Compound & Space group & Method & Result \\
\hline
Rb2NiI5 & I4mm & r²SCAN+U+rVV10 & computed band gap in the semiconducting spin channel 1.29 eV \\
SrNiIn6 intermetallic & P4/mmm, no. 123 & r2SCAN & avg. Bader charge (Sr) 1.37 e; avg. Bader charge (Ni) -0.54 e; avg. Bader charge (In) -0.14 e \\
Cs3NaPb4 & Cmcm & r2SCAN & linear pressure coefficient of Eg -153 meV/GPa; computed derivative of the band gap with respect to ln V 1.76 eV; computed direct-gap volume deformation potential aV 1.02 eV; K 11.5 GPa \\
Mn6Ge2N & P-4m2 & r2SCAN & modulus of the nitrogen nuclear quadrupole coupling e²Qq/h 0.205 MHz; highest-frequency N NQR line 0.154 MHz \\